First-principles data

* regular Ga–O bond near the interface between amorphous InGaZnO₄ and amorphous Al₂O₃ on top of it, 2.3 Å into the amorphous InGaZnO4 from interface 1, total charge 0, reaction: among the atoms of Ga-O + HF, a step that breaks Ga-O and O-H and forms O-H: HISS (remark: one path at one site in one model; not checked against measurements) reaction energy (final less initial state) -0.34 eV
* tantalum disilicide (P6₂22, No. 180), vacancy-mediated molybdenum diffusion, occupying the Ta lattice site, associated with a missing Ta atom: DFT (r2SCAN) (remark: this method missed its lab check; an upper bound; a lower path may be missing) activation energy of diffusion at a fixed vacancy concentration 5.70 eV
* bare AlN(10-10), surface Al atom (bonded to 3 N, and to Cl of the adsorbate; 0.1 Å above the adsorbate-free surface's top heavy atom) beside the adsorbed product of the step MoO2Cl2 → MoO2Cl* + Cl*, coverage 1.08 per nm²: r²SCAN ΔSCF on r²SCAN+rVV10 geometries (remark: its lab check passed, but had no case like this; the product may have lower forms) core-level Al 2p3/2 binding-energy shift (relative to the substrate's own line) 0.98 eV, initial-state part of the Al 2p3/2 shift (relative to the substrate's own line) 0.81 eV, final-state (screening) part of the Al 2p3/2 shift (relative to the substrate's own line) 0.17 eV
* the gas-phase dissociative electron attachment e⁻ + TeH(SiH3) → TeH⁻ + SiH3: CCSD(T)//ωB97X-D3(BJ) (remark: not checked against measurements) thermochemical threshold energy at 0 K 0.59 eV
* a-Al₂O₃ (7.2 OH/nm²), reaction [C3H4F3S]* + MoO2Cl2 → Cl* + [C3H4F3S]MoO2Cl at a full inhibitor layer of CF3C2H4SH (bound by CF3C2H4SH + OH* → C3H4SF3* + H2O; 2.7 per nm²), less one molecule per cell,, cell footprint 1.11 nm², gas pressure set to 10 Pa: transition-state theory on r²SCAN+rVV10 (remark: not checked against measurements; an unconfirmed saddle; one patch of a glass that a learned potential made; other bonds change too; the slab has a lower form; with estimated vibrations) log10 of the net rate per site in s⁻¹, ignoring competing reactions (250 °C) 4.2, log10 of the net rate per site in s⁻¹, ignoring competing reactions (400 °C) 4.2, log10 of the net rate per site in s⁻¹, ignoring competing reactions (550 °C) 4.1
* freestanding (110)-oriented cubic fluorite CeO₂ (Fm-3m) film 8 cation layers thick, clean slab with optimized in-plane lattice vectors, areas as cleaved: r²SCAN+rVV10 (remark: not checked against measurements) surface energy (mean of both faces) 1.39 J/m2, energy relative to the bulk cubic (fluorite, Fm-3m) phase 452.2 meV per cation, magnitude of the difference between its faces' vacuum levels 0.00 eV
* a Si dangling bond (backed by three C) near the interface of nitrided SiO2 on the polar faces of 4H-SiC, 0.7 Å into the 4H-SiC from interface 1, the Si face, (0001), of 4H-SiC against nitrided SiO2, total charge 0, reaction: Si-H + H2O → Si-OH + H2: HISS (remark: one path at one site in one model; not checked against measurements) forward barrier 1.44 eV, reverse barrier 2.66 eV, reaction energy (final less initial state) -1.22 eV
* second activated complex formed as F⁻ breaks the In–O bond of InF₂(H₂O)-OIn(OH)₂(H₂O) (a cluster mimicking In₂O₃) in aqueous solution, 3 further explicit waters, etchant at 1 mol/L, a path on which the metal first binds the new group; at this point: In-O breaks: B3LYP-D4/C-PCM In-O distance (bond to the leaving group) 3.231 Å, magnitude of the imaginary frequency 110 cm-1
* reaction Rh(acac)(CO)2* → Rh(CO)2* + acac* on Rh(111) precovered with 5.1 H per nm², 1.57 nm² cell, acac: acetylacetonate: harmonic transition-state theory on RPBE//rev-vdW-DF2 (remark: DFT didn't follow the whole path; may be too fast, as any rise to the separated fragments isn't counted) log10 of the forward rate constant in s⁻¹ (200 °C) 2.0, log10 of the forward rate constant in s⁻¹ (300 °C) 4.0, log10 of the forward rate constant in s⁻¹ (400 °C) 5.4, log10 of the reaction probability per collision from the gas (300 °C, if the layer doesn't block it) -9.3
* a (110) superlattice of rock-salt MgO and BeO, 1 and 1 cation planes in turn, stress-free: HSE06 on r²SCAN+rVV10 geometries (remark: not checked against measurements; the rock-salt cell is probably only metastable) energy relative to 0.5 rock-salt MgO + 0.5 wurtzite BeO 459.2 meV per formula unit
* adlayer of PhMe on Mo(110), periodic surface cell of 1.12 square nanometres: r²SCAN+rVV10//rev-vdW-DF2 (remark: not checked against measurements) mean adsorption energy per adsorbate (negative if bound) (0.9 per nm²) -2.87 eV, mean adsorption energy per adsorbate (negative if bound) (1.8 per nm²) -2.78 eV, mean adsorption energy per adsorbate (negative if bound) (2.7 per nm²) -2.26 eV
* clean (110)-oriented RuAl surface, surface Al atom (bonded to 6 Ru and 4 Al, and to W of the adsorbate; 0.1 Å below the adsorbate-free surface's top heavy atom) beside reacted W(CO)6 (split into C4O4W (on Al and Ru) and 2 × CO (on Ru)), coverage 1.00 × 10¹⁴ cm⁻²: RPBE ΔSCF on r²SCAN+rVV10 geometries (remark: its lab check passed, but had no case like this; its calibration, in a metal, may not carry over; other products may be lower) core-level Al 2p3/2 binding energy (from the Fermi level, calibrated to one measured line) 71.90 eV
* clean (0001) facet of Ru, reaction Hf(NMe2)4 → C8H23HfN4* + H* (by C-H scission; Hf(NMe2)4 = tetrakis(dimethylamido)hafnium) at a full inhibitor layer of N,N-dimethylaniline (bound by PhNMe2 → C8H10N* + ½ H2; 1.9 per nm²), cell footprint 1.57 nm², gas pressure set to 10 Pa: transition-state theory on optB88-vdW//r²SCAN+rVV10 (remark: not checked against measurements; assumes that the H is carried off; the inhibitors move aside, over an unknown barrier; with estimated vibrations) log10 of the net rate per site in s⁻¹, ignoring competing reactions (150 °C) -12.3, log10 of the net rate per site in s⁻¹, ignoring competing reactions (250 °C) -11.2, log10 of the net rate per site in s⁻¹, ignoring competing reactions (350 °C) -10.5
* w-Al₀.₇₅Sc₀.₂₅N with 12.5% O on the anion sublattice and 4.17% compensating vacancies on the cation sublattice, zero pressure, single Al₃₄Sc₁₂N₄₂O₆ SQS realization, uniform (no nucleation or domain walls) switching through the layered hexagonal structure: r²SCAN+rVV10 volume per cation site (at the transition state) 21.35 Å³, c/a ratio (at the transition state) 1.283, calculated band gap (at the transition state) 2.53 eV
* (111)-oriented Si slab terminated with one H per top atom and then given 5.2 F-for-H substitutions per nm², recoil ejection of SiF from the surface, single 7.459 eV recoil event, entire SiF fragment knocked perpendicularly away from the surface, initially held by 3 Si–Si bonds with its Si atom 1.62 Å lower than the highest atom, lateral cell area 1.15 nm², 0 K: r²SCAN molecular dynamics gain in potential energy (at 10.3 fs) 1.05 eV, gain in potential energy (at 20.8 fs) 2.95 eV, gain in potential energy (at 34.3 fs) 4.69 eV, gain in potential energy (at 52.3 fs) 5.40 eV, gain in potential energy (at 76.3 fs) 6.14 eV, gain in potential energy (at 106.3 fs) 6.69 eV
* the aqueous conversion of [Ba(C2H4NO2)(H2O)8]⁺ (distorted tricapped trigonal prismatic, singlet, ligand bound by 1 carboxyl O) to [Ba(C2H4NO2)(H2O)6]⁺ (dodecahedral, singlet, ligand bound by 2 carboxyl O), balanced by liquid water; ligand, in any protonation state: glycinate: PBE0-D3(BJ)/SMD//B3LYP-D4 with no outer waters (remark: not checked against measurements) standard Gibbs energy change at 25 °C 2.8 kJ/mol
* clean (110)-oriented NiAl surface, F atom (bonded to Mo; F-Mo 1.87 Å) of intact adsorbed MoF6, coverage 1.08 × 10¹⁴ cm⁻²: RPBE ΔSCF on r²SCAN+rVV10 geometries (remark: not checked against measurements; partly dissociated, with a bond stretched by over 18%) core-level F 1s binding-energy shift (relative to F bonded to Mo in gaseous MoF6, after adding the adsorbate-free surface's work function) -5.01 eV
* low-density amorphous structure of InGaZnO₄ at 5.24 grams per cubic centimetre, Ga atom (bonded to 5 O; 3.98 Å from the defect) at interstitial H (charge -1; as H on metal; nearest metals In at 1.8 Å, In at 2.9 Å, Zn at 3.3 Å, In at 3.4 Å and Zn at 3.5 Å): HSE06 on r²SCAN geometries (remark: such values missed their lab check; a learned potential made the glass; usually not the lowest form at this charge) quadrupole coupling C_Q of ⁷¹Ga 9.5 MHz
* a-In–Ga–Zn–O with cation ratio In:Ga:Zn = 2:2:1, O atom (of a hydroxyl; neighbours Ga at 1.83 Å (which has 4 O), In at 2.18 Å (5 O); H at 0.986 Å; 0.99 Å from the defect) at interstitial H (charge +1; as a hydroxyl; nearest metals Ga at 2.3 Å, Ga at 2.5 Å, Zn at 2.6 Å, In at 2.7 Å and Zn at 3.2 Å): HSE06 on r²SCAN geometries (remark: such values missed their lab check; a learned potential made the glass) quadrupole coupling C_Q of ¹⁷O 6.23 MHz, field-gradient asymmetry η 0.74
* otherwise H-covered Si0.5Ge0.5(001)-2×1, strained to the lattice of Si (−2.0%), reaction SiH2Cl2(g) → SiH2Cl* + Cl* (dissociative adsorption; SiH2Cl goes to the Ge atom and Cl to the Si atom) at the two atoms of one dimer (bare Si and bare Ge), 2.36 nm² cell: transition-state theory on HSE06-D3(BJ)//r²SCAN+rVV10 (remark: r2SCAN+rVV10 missed its lab check on barriers; a barrierless path may exist; one random arrangement of the alloy) log10 of the rate of crossing the barrier in s⁻¹ (from the gas at 1 Torr, per free site, 400 °C) 3.3, log10 of the rate of crossing the barrier in s⁻¹ (from the gas at 1 Torr, per free site, 600 °C) 2.9, log10 of the rate of crossing the barrier in s⁻¹ (from the gas at 1 Torr, per free site, 800 °C) 2.6, log10 of the rate of crossing the barrier in s⁻¹ (from the gas at 1 Torr, per free site, 1000 °C) 2.5, log10 of the rate constant of crossing the barrier in s⁻¹ (from the adsorbed state, 400 °C) 10.5, log10 of the rate constant of crossing the barrier in s⁻¹ (from the adsorbed state, 600 °C) 10.8
* a free-standing (201) film of 5 cation layers cut from antipolar orthorhombic (Pbca) Hf0.5Zr0.5O2, indexed on a 10.0 × 5.2 × 5.1 Å cell, Hf and Zr in alternate planes, bare: LDA on r²SCAN+rVV10 geometries (remark: not checked against measurements; it may have no barrier to the lower form; only metastable) surface energy (mean of both faces) 1.76 J/m2, energy relative to the bulk monoclinic (P21/c) phase 847.2 meV per cation, magnitude of the difference between its faces' vacuum levels 0.28 eV
* clean TiN (100) facet, reaction [CH3S]* + Ru(tmm)(CO)3 → [CH3S]Ru(tmm)(CO)2* + CO (Ru(tmm)(CO)3 = tricarbonyl(trimethylenemethane)ruthenium) at a full inhibitor layer of methanethiol (bound by MeSH → CH3S* + ½ H2; 6.2 per nm²), less one molecule per cell,, cell footprint 1.78 nm², gas pressure set to 10 Pa: transition-state theory on optB88-vdW//r²SCAN+rVV10 (remark: not checked against measurements; an unconfirmed saddle; with estimated vibrations) Arrhenius activation energy of the reaction from the adsorbed state (250 °C) 1.65 eV, log10 of the rate constant of the reaction from the adsorbed state in s⁻¹ (250 °C) -4.6, log10 of the reverse rate constant in s⁻¹ (250 °C) 11.5, log10 of the reaction probability per collision (250 °C) -19.2
* Cl adsorbed on clean Ag(100), coverage 12.0 nm⁻², reaction 1/2 Cl2(g) → Cl(surface), in-plane supercell area: 1.33 nm2: r²SCAN+rVV10 (remark: this method missed its lab check; a rebuilt layer, which a real surface needn't reach) mean reaction energy (from zero up to this coverage) -1.66 eV, mean reaction energy (from 9.0 per nm² up to this coverage) -1.36 eV
* lone Hf ad-atom on Ni(111): r²SCAN+rVV10 (remark: this method missed its lab check on barriers) hopping diffusion barrier in the easiest direction 0.120 eV
* gas-phase ligand exchange Pt(MeCp)(CH3)3 + AlH(CH3)2 → PtH(MeCp)(CH3)2 + Al(CH3)3: transition-state theory with Eckart tunneling on ωB97M-V//ωB97X-D3(BJ) (remark: not checked against measurements) log10 of the reaction probability per collision (100 °C, high-pressure limit) -12.4, log10 of the reaction probability per collision (200 °C, high-pressure limit) -11.2, log10 of the reaction probability per collision (300 °C, high-pressure limit) -10.5, log10 of the reaction probability per collision (400 °C, high-pressure limit) -9.9
* cubic diamond (carbon), Cl_C, charge state +1, free-carrier scattering neglected, defect concentration 1 × 10²⁰ cm⁻³: PBEsol (partly with r²SCAN force constants) + T-matrix and Boltzmann transport (remark: the same calculation in r2SCAN missed its lab check on dopants that give free carriers; from a small supercell, whose images affect the defect strongly; the force constants are rough) mean phonon-defect scattering rate from the force-constant change alone (4 THz) 2.2 ns⁻¹, mean phonon-defect scattering rate from the force-constant change alone (6 THz) 15 ns⁻¹, mean phonon-defect scattering rate from the force-constant change alone (8 THz) 80 ns⁻¹, mean phonon-defect scattering rate from the force-constant change alone (12 THz) 310 ns⁻¹, mean phonon-defect scattering rate from the force-constant change alone (16 THz) 160 ns⁻¹, mean phonon-defect scattering rate from the force-constant change alone (24 THz) 120 ns⁻¹
* 4H-carborundum, Rh_C, polytype 4H, cubic (k) C site, charge state +1, N_def = 1E20 cm^-3, direction-averaged, carrier scattering of phonons omitted: PBEsol (partly with r²SCAN force constants) + T-matrix and Boltzmann transport (remark: the same calculation in r2SCAN missed its lab check on dopants that give free carriers; the defect's scattering is probably a little low; from a small supercell, whose images affect the defect strongly) lattice thermal conductivity at 200 K 176 W/(m K), lattice thermal conductivity at 400 K 99.1 W/(m K), lattice thermal conductivity at 600 K 73.0 W/(m K)
* amorphous oxide of Ga and Zn in the atomic ratio 2:1, Zn atom (neighbours O at 1.87, 1.97, 2.01, 2.24 and 2.34 Å; nearest metal Ga at 2.84 Å; 3.97 Å from the defect) at interstitial H (charge 0; as H on metal; nearest metals Zn at 1.8 Å, Zn at 1.9 Å, Zn at 2.8 Å, Zn at 3.1 Å and Ga at 3.3 Å): LAK on r²SCAN geometries (remark: a learned potential made the glass; this form is never the stable one in HSE06) net s spin on the atom (in its PAW sphere) 0.005 electrons, net p spin on the atom (in its PAW sphere) 0.005 electrons, net d spin on the atom (in its PAW sphere) 0.011 electrons
* 180° DW on (101̄0) in wurtzite-type InN, zigzag inversion domain boundary of IDB* type, (0001) biaxial strain of -2%: r²SCAN+rVV10 (remark: this method missed its lab check; one structure has almost no gap) expansion across the wall 6 pm
* adsorbed SiH₃ on the hydroxylated (1̄11) surface of monoclinic ZrO₂, with 4.5 bridging OH groups per nm², molecular adsorbate, areal density 0.75 nm⁻²: r²SCAN+rVV10 (remark: a bond of the surface opens) net Bader charge on the adsorbate 0.62 e, vacuum level shift on adsorption 0.21 eV, magnitude of the adsorbate's Hirshfeld spin moment 0.27 μB
* the gas-phase dissociative electron attachment e⁻ + HfCl3(SMe) → HfCl2(SMe)⁻ + Cl: ωB97M-V//ωB97X-D3(BJ) (remark: not checked against measurements; a ground state's spin is unsure) thermochemical threshold energy at 0 K 4.20 eV
* gas-phase reaction Hf(CH3O)3Cp + cyclo[OSiH2OSiH2] → Hf(OSiH2OSiH2OCH3)(CH3O)2Cp, second reactant: a molecular model of a siloxane ring of two Si; surface modeled: silica: ωB97X-D3(BJ) transition-state entropy at 298 K and 1 bar (relative to the separated reactants, singlet path, step 2 of 2) -209.4 J/(mol K), zero-point contribution to the transition-state enthalpy (relative to the separated reactants, singlet path, step 2 of 2) 8.5 kJ/mol